DFT results

reactant complex of the gas-phase oxidative addition MoCp(CO)(NO) + HBr → MoHCpBr(CO)(NO), spin multiplicity 1 by r2SCAN-D4//ωB97X-D3(BJ) (ωB97X-V for some structures) (remark: not checked against measurements) => enthalpy relative to the separated reactants at 298 K -81.8 kJ/mol
La,P-codoped polar orthorhombic HfO2 (Pca2₁) with 3.12% La and 3.12% P on the cation sites, stress-free, one Hf30LaPO64 SQS, monodomain, 1 = long axis, 3 = polarization direction with fluorite as the nonpolar reference by DFT (r2SCAN) (remark: not checked against measurements) => 33 component of the piezoelectric strain tensor d -1.0 pm/V, 31 component of the piezoelectric strain tensor d -5.2 pm/V, 32 component of the piezoelectric strain tensor d -1.8 pm/V, 15 component of the piezoelectric strain tensor d -3.2 pm/V, 24 component of the piezoelectric strain tensor d 7.1 pm/V, d33,f (clamped film, along c) -3.19 pm/V
wurtzite CdS (P63mc) with I on 2.78% of the S sites (5.5×10²⁰ cm⁻³), periodic array of neutral dopants, at the undoped r2SCAN+rVV10 lattice, no spin-orbit coupling by DFT (r2SCAN) (remark: the same calculation in HSE06 missed its lab check) => electron optical mass parallel to c for the rigid-band host at equal carrier concentration 0.354 m₀, optical effective mass normal to c of the undoped host at the same electron density in the rigid-band approximation 0.387 m₀
cubic cadmium telluride, tellurium vacancy adjacent to the cadmium vacancy (V_Te–V_Cd), charge 0, atom: Te with 3 Cd at 2.77 to 2.79 Å, 2.5 Å from the defect by HSE06 ΔSCF on r2SCAN geometries (remark: such values missed their lab check, which had only other elements) => Te 3d binding energy shift with respect to the pristine bulk -0.54 eV